Simulation summary

Task: estimate the DFT (r2SCAN) result for an In atom (bonded to 6 O; 3.97 Å from the defect) at interstitial H (charge -1; as H on metal; nearest metals Zn at 1.7 Å, Zn at 1.8 Å, Zn at 2.8 Å, Zn at 3.0 Å and In at 3.0 Å) in amorphous 1:1:2 indium-gallium-zinc oxide (remark: not checked against measurements; a learned potential made the glass; usually not the lowest form at this charge; without the cell's charged background, about 0.2 eV higher per unit of positive charge; with the core hole its sign may differ).
Answer: initial-state In 1s core-level shift (CLS) from the mean In binding energy in the defect-free film -0.16 eV and change in the atom's initial-state In 1s binding energy on introducing the defect -0.02 eV

Task: estimate the DFT (r2SCAN) result for an In atom (bonded to 4 O and 1 H; to 4 O without the defect; 2.40 Å from the defect) at an O vacancy holding one H (charge +1; as H on metal; the missing O was bonded to 3 In; nearest metals In at 2.0 Å, In at 2.1 Å, In at 2.4 Å, Ga at 3.1 Å and Zn at 3.3 Å) in amorphous 2:3:1 indium-gallium-zinc oxide (remark: not checked against measurements; a learned potential made the glass; without the cell's charged background, about 0.2 eV higher per unit of positive charge; with the core hole its sign may differ).
Answer: initial-state In 1s core-level shift (CLS) from the mean In binding energy in the defect-free film 0.45 eV and change in the atom's initial-state In 1s binding energy on introducing the defect 0.72 eV

Q: What does DFT (r2SCAN) give for an In atom (neighbours O at 2.10, 2.12, 2.13, 2.19, 2.22 and 2.45 Å; nearest metal Ga at 3.02 Å) in amorphous In-Ga oxide (In:Ga = 1:1) (defect-free, quenched sample 5) (remark: not checked against measurements; a learned potential made the glass)?
A: The initial-state In 1s core-level shift (CLS) from the mean In binding energy in the defect-free film is 0.02 eV.

Task: estimate the DFT (r2SCAN) result for an In atom (neighbours O at 2.07, 2.12, 2.15 and 2.16 Å; H at 1.89 Å; nearest metal In at 3.30 Å; 1.9 Å from the defect) at an O vacancy holding one H (charge -1; as H on metal; the missing O was bonded to 3 In and 1 Ga; nearest metals In at 1.8 Å, Ga at 1.9 Å, In at 2.4 Å, In at 2.8 Å and In at 3.4 Å) in amorphous 10:1:1 indium-gallium-zinc oxide (remark: not checked against measurements; a learned potential made the glass; it may ionize in a larger cell; metals trap two of the electrons, and in HSE06 such forms are almost never as stable as charge +1; without the cell's charged background, about 0.2 eV higher per unit of positive charge; with the core hole its sign may differ).
Answer: initial-state In 1s core-level shift (CLS) from the mean In binding energy in the defect-free film 0.01 eV and change in the atom's initial-state In 1s binding energy on introducing the defect 0.03 eV

Task: estimate the DFT (r2SCAN) result for an In atom (bonded to 5 O; to 6 O without the defect; 2.47 Å from the defect) at an O vacancy (charge 0; the missing O was bonded to 2 In and 2 Zn; nearest metals In at 1.5 Å, Zn at 2.0 Å, In at 2.5 Å, Zn at 2.5 Å and Zn at 3.3 Å) in amorphous In-Zn oxide (In:Zn = 1:5) (remark: not checked against measurements; a learned potential made the glass; includes a lasting rearrangement of the glass; with the core hole its sign may differ).
Answer: initial-state In 1s core-level shift (CLS) from the mean In binding energy in the defect-free film 0.18 eV and change in the atom's initial-state In 1s binding energy on introducing the defect 0.34 eV

Task: estimate the DFT (r2SCAN) result for an In atom (bonded to 4 O; to 5 O without the defect; 2.44 Å from the defect) at an O vacancy holding one H (charge +1; as H on metal; the missing O was bonded to 1 In and 2 Zn; nearest metals Zn at 1.8 Å, Zn at 1.9 Å, In at 2.4 Å, In at 3.4 Å and Zn at 3.5 Å) in amorphous In-Zn oxide (In:Zn = 1:1) (remark: not checked against measurements; a learned potential made the glass; without the cell's charged background, about 0.2 eV higher per unit of positive charge; with the core hole its sign may differ).
Answer: initial-state In 1s core-level shift (CLS) from the mean In binding energy in the defect-free film 0.08 eV and change in the atom's initial-state In 1s binding energy on introducing the defect 0.23 eV

Task: estimate the DFT (r2SCAN) result for an In atom (bonded to 6 O; 3.77 Å from the defect) at an O vacancy (charge 0; the missing O was bonded to 1 In and 3 Zn; nearest metals In at 1.8 Å, Zn at 1.9 Å, Zn at 2.1 Å, Zn at 2.7 Å and Zn at 3.7 Å) in amorphous 5:1:6 indium-gallium-zinc oxide (remark: not checked against measurements; a learned potential made the glass; with the core hole its sign may differ).
Answer: initial-state In 1s core-level shift (CLS) from the mean In binding energy in the defect-free film -0.05 eV and change in the atom's initial-state In 1s binding energy on introducing the defect -0.21 eV

Q: What does DFT (r2SCAN) give for an In atom (bonded to 6 O; 3.39 Å from the defect) at an O vacancy (charge +2; the missing O was bonded to 3 In; nearest metals In at 2.2 Å, In at 2.3 Å, In at 2.5 Å, In at 3.4 Å and In at 3.4 Å) in amorphous indium-gallium oxide (2:1 In:Ga) (remark: not checked against measurements; a learned potential made the glass; without the cell's charged background, about 0.2 eV higher per unit of positive charge; with the core hole its sign may differ)?
A: The initial-state In 1s core-level shift (CLS) from the mean In binding energy in the defect-free film is 0.05 eV and the change in the atom's initial-state In 1s binding energy on introducing the defect is 0.08 eV.

Q: What does DFT (r2SCAN) give for an In atom (bonded to 6 O; 3.80 Å from the defect) at an O vacancy holding one H (charge -1; as H on metal; the missing O was bonded to 2 In and 1 Zn; nearest metals In at 1.4 Å, In at 2.0 Å, Zn at 3.1 Å, Zn at 3.2 Å and In at 3.7 Å) in amorphous In-Zn oxide (In:Zn = 2:1) (remark: not checked against measurements; a learned potential made the glass; metals trap two of the electrons, and in HSE06 such forms are almost never as stable as charge +1; includes a lasting rearrangement of the glass; without the cell's charged background, about 0.2 eV higher per unit of positive charge; with the core hole its sign may differ)?
A: The initial-state In 1s core-level shift (CLS) from the mean In binding energy in the defect-free film is 0.03 eV and the change in the atom's initial-state In 1s binding energy on introducing the defect is -0.20 eV.

Q: What does DFT (r2SCAN) give for an In atom (with a share of the trapped electrons; neighbours O at 2.15, 2.21, 2.28, 2.31 and 2.34 Å; nearest metal Zn at 2.74 Å; 1.95 Å from the defect) at an O vacancy (charge 0; the missing O was bonded to 3 In and 2 Zn; nearest metals Zn at 1.6 Å, In at 1.9 Å, In at 2.4 Å, Zn at 2.4 Å and In at 2.7 Å) in amorphous In-Zn oxide (In:Zn = 1:2) (remark: not checked against measurements; a learned potential made the glass; includes a lasting rearrangement of the glass; with the core hole its sign may differ)?
A: The initial-state In 1s core-level shift (CLS) from the mean In binding energy in the defect-free film is 0.02 eV and the change in the atom's initial-state In 1s binding energy on introducing the defect is 0.39 eV.

Task: estimate the DFT (r2SCAN) result for an In atom (bonded to 5 O; 3.62 Å from the defect) at an O vacancy with one H 2.9 Å away (charge -1; as H on metal; the missing O was bonded to 1 In, 1 Ga and 2 Zn; the metals nearest to the vacant site are Ga at 1.7 Å, In at 1.9 Å, Zn at 2.2 Å, Zn at 2.3 Å and In at 3.6 Å) in amorphous 3:2:1 indium-gallium-zinc oxide (remark: not checked against measurements; a learned potential made the glass; it may ionize in a larger cell; metals trap two of the electrons, and in HSE06 such forms are almost never as stable as charge +1; without the cell's charged background, about 0.2 eV higher per unit of positive charge; with the core hole its sign may differ).
Answer: initial-state In 1s core-level shift (CLS) from the mean In binding energy in the defect-free film -0.04 eV and change in the atom's initial-state In 1s binding energy on introducing the defect 0.07 eV

Task: estimate the DFT (r2SCAN) result for an In atom (with a share of the trapped electrons; neighbours O at 2.08, 2.22 and 2.26 Å; nearest metal In at 2.93 Å; 3.18 Å from the defect) at interstitial H (charge -1; as a hydroxyl; nearest metals In at 2.4 Å, In at 2.6 Å, In at 2.6 Å, In at 2.9 Å and In at 2.9 Å) in amorphous form of In₂O₃ (remark: not checked against measurements; a learned potential made the glass; it may ionize in a larger cell; metals trap two of the electrons, and in HSE06 such forms are almost never as stable as charge +1; includes a lasting rearrangement of the glass; without the cell's charged background, about 0.2 eV higher per unit of positive charge; with the core hole its sign may differ).
Answer: initial-state In 1s core-level shift (CLS) from the mean In binding energy in the defect-free film 0.40 eV and change in the atom's initial-state In 1s binding energy on introducing the defect 0.18 eV

Task: estimate the DFT (r2SCAN) result for an In atom (bonded to 5 O and 1 H; to 6 O without the defect; 1.90 Å from the defect) at interstitial H (charge -1; as H on metal; nearest metals Zn at 1.6 Å, In at 1.9 Å, Zn at 2.5 Å, Ga at 3.5 Å and Ga at 3.5 Å) in amorphous form of InGaZnO₄ (remark: not checked against measurements; a learned potential made the glass; usually not the lowest form at this charge; without the cell's charged background, about 0.2 eV higher per unit of positive charge; with the core hole its sign may differ).
Answer: initial-state In 1s core-level shift (CLS) from the mean In binding energy in the defect-free film -0.04 eV and change in the atom's initial-state In 1s binding energy on introducing the defect -0.07 eV

Task: estimate the DFT (r2SCAN) result for an In atom (bonded to 6 O; 3.48 Å from the defect) at an O vacancy holding one H (charge -1; as H on metal; the missing O was bonded to 2 In and 2 Ga; nearest metals Ga at 1.8 Å, In at 2.3 Å, In at 2.6 Å, Ga at 3.4 Å and Ga at 3.5 Å) in amorphous indium-gallium oxide (3:1 In:Ga) (remark: not checked against measurements; a learned potential made the glass; the structure isn't a minimum in HSE06; it may ionize in a larger cell; metals trap two of the electrons, and in HSE06 such forms are almost never as stable as charge +1; includes a lasting rearrangement of the glass; without the cell's charged background, about 0.2 eV higher per unit of positive charge; with the core hole its sign may differ).
Answer: initial-state In 1s core-level shift (CLS) from the mean In binding energy in the defect-free film -0.39 eV and change in the atom's initial-state In 1s binding energy on introducing the defect 0.00 eV

Q: What does DFT (r2SCAN) give for an In atom (with a share of the trapped electrons; neighbours O at 2.14, 2.14, 2.23, 2.56 and 2.62 Å; nearest metal In at 3.05 Å; 1.74 Å from the defect) at an O vacancy with one H 2.0 Å away (charge -1; as H on metal; the missing O was bonded to 3 In; the metals nearest to the vacant site are In at 1.7 Å, In at 1.7 Å, In at 2.2 Å, Ga at 3.6 Å and Ga at 3.6 Å) in amorphous In-Ga-Zn oxide (In:Ga:Zn = 3:1:2) (remark: not checked against measurements; a learned potential made the glass; metals trap two of the electrons, and in HSE06 such forms are almost never as stable as charge +1; without the cell's charged background, about 0.2 eV higher per unit of positive charge; with the core hole its sign may differ)?
A: The initial-state In 1s core-level shift (CLS) from the mean In binding energy in the defect-free film is 0.16 eV and the change in the atom's initial-state In 1s binding energy on introducing the defect is 0.31 eV.

Task: estimate the DFT (r2SCAN) result for an In atom (bonded to 6 O; 3.56 Å from the defect) at an O vacancy (charge +2; the missing O was bonded to 3 In and 1 Ga; nearest metals In at 2.2 Å, In at 2.3 Å, Ga at 2.4 Å, In at 2.5 Å and In at 3.3 Å) in amorphous In-Ga-Zn oxide (In:Ga:Zn = 2:1:1) (remark: not checked against measurements; a learned potential made the glass; without the cell's charged background, about 0.2 eV higher per unit of positive charge; with the core hole its sign may differ).
Answer: initial-state In 1s core-level shift (CLS) from the mean In binding energy in the defect-free film 0.41 eV and change in the atom's initial-state In 1s binding energy on introducing the defect 0.08 eV